DFT results

At the DFT-r2SCAN level, TiPd6Au (P4/mmm) shows a Ti 3d projected DOS at the Fermi level (states/eV per Ti atom) of 0.47, a Pd 4d projected DOS at the Fermi level (states/eV per Pd atom) of 0.65 and an Au 5d projected DOS at the Fermi level (states/eV per Au atom) of 0.18.

According to DFT-r2SCAN, monoclinic Hf2Pd3 (C2/m) has an average interband ε₂ between 800 and 2500 nm of 33.

According to DFT-r2SCAN, tetragonal NiRh2InC (P4/mmm) has an average partial charge on nickel by Bader partitioning of 0.29 e, an average partial charge on rhodium by Bader partitioning of -0.10 e, an average partial charge on indium by Bader partitioning of 0.75 e and an average partial charge on carbon by Bader partitioning of -0.85 e.

According to r²SCAN+rVV10, rhombohedral ordered RbI0.5Cl0.5 (R-3m) has an E_hull of 16 meV atom⁻¹, a cohesion energy of 3.09 eV per atom, a density ρ of 3.35 g/cm³ and a SOC-corrected formation energy of -1.973 eV per atom.

At the DFT-r2SCAN level, TaRuGa (P-62m) shows an ε2 at 3 eV excluding the intraband (Drude) term of 24 and an ε2 at 5 eV excluding the intraband (Drude) term of 14.

According to DFT-r2SCAN, rhombohedral Sr2CaV2O8 (R-3m) has a ΔEf of -3.1 eV per atom.

According to DFT-r2SCAN, B1 potassium hydride has a non-SOC r2SCAN band gap of 3.88 eV.

According to r²SCAN shifted to the HSE06 gap, Ba2AcSbO6 (C2/m) has a principal refractive index at 589 nm (23° from a) of 1.96, an index of refraction at 589 nm for light polarized almost perpendicular to the ac-plane of 1.96 and a refractive index at 14° from [001] at a wavelength of 589 nm of 1.98.

At the DFT-r2SCAN level, monoclinic gadolinium iodate (P21/c) shows a me* at 17° from [101] of 3.0 m_e, a conduction-band effective mass along b of 3.4 m_e and a me* at 17° from [10−1] of 6.2 m_e.

According to r²SCAN+rVV10 shifted to the HSE06 gap, monoclinic NbOIBr (C2) has a calculated onset–gap separation (E_onset − E_gap) of 0.44 eV, a direct absorption onset at α = 10 μm⁻¹ of 2.98 eV, a 589 nm absorption coefficient due to k-conserving transitions of 2.3 per μm and a limiting efficiency of a 0.5-micrometre-thick solar cell based on the direct absorption spectrum of 16.5 %.

According to DFT-HSE06, trigonal NiVAsO6 (P-31c) has a calculated energy band gap of 2.5 eV.

According to DFT-HSE06, orthorhombic Sr2ZnScO5 (Cmc21) has a calculated single-spin-channel band gap of 5.26 eV.

According to r²SCAN+rVV10, TcO3Cl (P21/c) has an electron density-of-states effective mass of 6.4 m_e, an effective density of states in the conduction band at 300 K of 4.1e+20 per cm³, a CB1–CB2 separation of 0.00 eV, a hole effective mass of 6.5 m_e, a hole DOS effective mass of 7.3 m_e and an effective density of states for holes at T = 300 K of 5e+20 per cm³.

According to DFT-r2SCAN, tetragonal Sr2PtAu3In4 (P-4m2) has a closest Au–In contact distance of 2.70 Å, a closest Pt–In contact distance of 2.70 Å and a closest Sr–Pt contact distance of 3.53 Å.

At the r²SCAN+U level, tetragonal TlBa2CuHgO5 (I4mm) shows a plasma frequency ωp of 1.90 eV, an RMS Fermi velocity of 3.92 ×10⁵ m/s, a ρ0 × λ of 58.7 ×10⁻¹⁶ Ω m², a lowest free-carrier plasma energy of 0.04 eV, a largest principal plasma frequency of 2.32 eV and a best-axis ρλ of 39.1 ×10⁻¹⁶ Ω m².

At the r²SCAN+rVV10 level, triclinic AuPaCl6 (P-1) shows a mh* at 3° from [1−10] of 1.4 m_e, a mh* at 7° from [111] of 11 m_e and a mh* at 25° from [01−1] of 22 m_e.